DFT results

## RuAl [Pm-3m], interstitial O
RPBE results
remark: not checked against measurements; a lower pair with a displaced host atom isn't counted
formation energy relative to the most stable O site in the extreme Al-rich limit, where a native defect has zero formation energy: 0.05 eV

## tetragonal Al3Ta [I4/mmm], aluminum-site vacancy next to oxygen at an interstitial site (V_Al–O_i), empty 2b Al site, TiAl3-type (D0_22) structure
RPBE results
remark: not checked against measurements; probably only metastable against splitting into two defects
formation energy relative to the most stable O site in the extreme Al-rich limit, where a native defect has zero formation energy: 3.05 eV
formation energy relative to the most stable O site in the extreme Ta-rich limit, where a native defect has zero formation energy: 0.49 eV
defect formation energy relative to the lowest-energy O site, with chemical potentials halfway between their extremes: 1.70 eV

## hexagonal Zr4Al3 [P6/mmm], aluminum-site vacancy next to oxygen at an interstitial site (V_Al–O_i)
r²SCAN results
remark: not checked against measurements; a lower pair with a displaced host atom isn't counted
formation energy relative to the most stable O site in the extreme Zr-rich limit, where a native defect has zero formation energy: 0.47 eV
formation energy relative to the most stable O site in the extreme Al-rich limit, where a native defect has zero formation energy: 2.25 eV
defect formation energy relative to the lowest-energy O site, with chemical potentials halfway between their extremes: 1.36 eV

## orthorhombic Al3Ni [Pnma], aluminum-site vacancy next to oxygen at an interstitial site (V_Al–O_i), Al vacancy at Wyckoff 4c
PBEsol results
remark: not checked against measurements; a lower pair with a displaced host atom isn't counted
formation energy relative to the most stable O site in the extreme Al-rich limit, where a native defect has zero formation energy: 2.53 eV
formation energy relative to the most stable O site in the extreme Ni-rich limit, where a native defect has zero formation energy: 1.13 eV
defect formation energy relative to the lowest-energy O site, with chemical potentials halfway between their extremes: 1.43 eV